Calculated properties

## Ag₃BrI₂ (Imm2)
PET-OMAD-S (machine-learned potential) results
formation enthalpy: -0.3 eV atom⁻¹

## Ir₅TaV₄ (P4/mmm)
PBEsol results
formation enthalpy: -0.5 eV atom⁻¹

## CrSi₂ (P4/mmm)
RPA@PBEsol results
remark: not the ground state; doubtful: it includes the strain energy of another functional's geometry
formation enthalpy: -0.1 eV atom⁻¹
experimental value: CrSi2 (P6222): formation enthalpy -80 kJ/mol (298 K)

## Al₂NaS₃I (Cm)
r²SCAN results
formation enthalpy: -1.3 eV atom⁻¹

## Pb7Se5Te2 (R3m)
r²SCAN results
formation enthalpy: -0.4 eV atom⁻¹

## Al₃In₄P₆As (R3m)
MS-PBEl results
remark: doubtful: it includes the strain energy of another functional's geometry
formation enthalpy: -0.4 eV atom⁻¹

## W4VB6 (Cmmm)
r²SCAN results
formation enthalpy: -0.5 eV atom⁻¹

## Cd2InBiO6 (R3)
PBEsol results
formation enthalpy: -1.2 eV atom⁻¹

## In₂GeF₄ (I4/mmm)
LDA results
formation enthalpy: -1.9 eV atom⁻¹

## Sr3HfZrO7 (I4mm)
revTPSS results
remark: doubtful: it includes the strain energy of another functional's geometry
formation enthalpy: -3.3 eV atom⁻¹

## PtRh₂In₆ (P-3m1)
SCAN results
remark: doubtful: it includes the strain energy of another functional's geometry
formation enthalpy: -0.3 eV atom⁻¹

## Al₇N₃As₃Sb (Imm2)
PET-OMAD-S (machine-learned potential) results
formation enthalpy: -0.5 eV atom⁻¹

## TlRb₂As (Amm2)
rSCAN results
remark: doubtful: it includes the strain energy of another functional's geometry
formation enthalpy: -0.4 eV atom⁻¹

## ZrPd3Te2Se6 (P1)
PBEsol results
formation enthalpy: -0.5 eV atom⁻¹

## C50H56F4N4O2 (P-1)
rMS-RPBEl results
remark: doubtful: it includes the strain energy of another functional's geometry
formation enthalpy: -0.1 eV atom⁻¹

## Cu₅NiRu₂ (P3m1)
r²SCAN+rVV10 results
remark: doubtful: it includes the strain energy of another functional's geometry
formation enthalpy: 0.2 eV atom⁻¹

## C₆H₄F₄I₂N₂ (P-1)
rVV10 results
formation enthalpy: -0.5 eV atom⁻¹

## Ga₄Ba₃Ge₂ (C2/m)
PBEsol results
formation enthalpy: -0.6 eV atom⁻¹

## AlAgCo₂ (P4/mmm)
HSE06 results
remark: doubtful: it relaxed to a cell whose proportions differ from the given one's by over 8%
formation enthalpy: -0.1 eV atom⁻¹

## MgCd3Te4 (Pm-3m)
PBEsol results
formation enthalpy: -0.4 eV atom⁻¹

## LiGeBiSe₃ (P3m1), P3m1 ordered phase, 50% dissimilar pairs
PET-MAD-S 1.6 (machine-learned potential) results
formation enthalpy: -0.6 eV atom⁻¹

## Cu₂CeSi₂ (I4/mmm)
r²SCAN-L results
remark: doubtful: it includes the strain energy of another functional's geometry
formation enthalpy: -0.5 eV atom⁻¹

## Al₅GaCo₆ (Cmmm)
r²SCAN+rVV10 results
remark: doubtful: it includes the strain energy of another functional's geometry
formation enthalpy: -0.5 eV atom⁻¹

## ZrTeFI (P1)
r²SCAN+D3(BJ) results
formation enthalpy: -1.9 eV atom⁻¹

## Pt₂ZrS₂Se₄ (P3m1)
vdW-DF2 results
formation enthalpy: -0.8 eV atom⁻¹

## Sr₃Ga₃Ge₂NbO₁₄ (P321)
MACE-MPA-0 (machine-learned potential) results
formation enthalpy: -2.5 eV atom⁻¹

## Pt₂VSnSe₈ (P2/m)
PBEsol results
remark: doubtful: it includes the strain energy of another functional's geometry
formation enthalpy: -0.4 eV atom⁻¹

## SrWF6 (P312)
LDA results
formation enthalpy: -3.0 eV atom⁻¹

## Sn₃HfSSe₇ (P3m1)
LDA results
formation enthalpy: -0.6 eV atom⁻¹

## MgCsF₃ (Pm-3m), relaxed from Pm-3m
LDA results
formation enthalpy: -3.5 eV atom⁻¹

## HfZr3S8 (P-4m2)
PBEsol results
formation enthalpy: -1.4 eV atom⁻¹

## In₂Bi₂Sb₂Se₉ (C2/m)
SCAN+rVV10 results
formation enthalpy: -0.4 eV atom⁻¹